When the (001) surface plane of triclinic ordered GeSe0.75S0.25 (P-1) (top layer Ge, then Ge and 2 Se) is calculated with r²SCAN+rVV10, the surface energy γ is 0.25 J/m2.
We ran r2SCAN on the (001) surface plane of monoclinic Ca5Si4 (C2/m) (top layer half a plane of Ca, then CaSi) and found that its surface energy γ is 0.79 J/m2.
We ran r2SCAN on the (010) surface plane of monoclinic BaMn3O6 (C2/m) (top layer BaMn3O6, then BaMn3O6) and found that its surface energy γ is 0.66 J/m2.
When the (100) surface of NbFe4Ru (F-43m) (ending in half a plane of Ru over 2 Fe) is calculated with r2SCAN, the surface energy γ is 2.69 J/m2.
When the (111) surface plane of Heusler Rh2MnGe (top layer half a plane of Mn, then Rh) is calculated with r2SCAN, the surface energy γ is 1.81 J/m2.
We ran r2SCAN on the (011) surface of MgSeO3·2H2O (P21/c) (ending in OH (out of O2H) over 2 H, O (out of O2H) and O) and found that its surface energy γ is 0.30 J/m2.
When the (001) surface of Sr2MgGe2O7 (P-421m) (ending in 2 Sr over 2 O) is calculated with r2SCAN, the surface energy γ is 1.05 J/m2.
When the (001) surface plane of monoclinic SrMg3Ga (P21/m) (top layer Mg, then Sr) is calculated with r2SCAN, the surface energy γ is 0.61 J/m2.
We ran r2SCAN on the (121) surface plane of orthorhombic La3Au4Ge4 (Immm) (top layer Au, then Ge) and found that its surface energy γ is 0.86 J/m2.
When the (001) surface plane of tetragonal Y2Ti2Ge2N (I4/mmm) (top layer Y, then Ge) is calculated with r2SCAN, the surface energy γ is 0.86 J/m2.
We ran r2SCAN on the (111) surface of Cs3NpO4(OH)2·3H2O (C2/c) (ending in H (out of OH) over O (out of OH), H (out of OH), CsH, H, O (out of OH) and OH) and found that its surface energy γ is 0.27 J/m2.
We ran r2SCAN on the (10-10) surface of CaZnSn (P63/mmc) (ending in Zn (out of ZnSn) over Sn (out of ZnSn) and 2 Ca) and found that its surface energy γ is 0.89 J/m2.
We ran r2SCAN on the (001) surface of Ta5Ni4P4 (I4/m) (ending in Ta5Ni4P4 over Ta5Ni4P4) and found that its surface energy γ is 2.60 J/m2.
When the (100) surface plane of tetragonal Ca2TiO4 (I4/mmm) (top layer Ca2TiO4, then Ca2TiO4) is calculated with r2SCAN, the surface energy γ is 1.06 J/m2.
We ran r²SCAN+rVV10 on the (0001) surface of BaSrAg2P2 (P-3m1) (ending in half a plane of Ba over AgP) (remark: The ionisation energy lies outside the usual range, so it may be wrong) and found that its surface energy γ is 1.03 J/m2.
When the (001) surface plane of tetragonal HfGeTe (P4/nmm) (top layer Te, then Hf) is calculated with r2SCAN, the surface energy γ is 0.06 J/m2.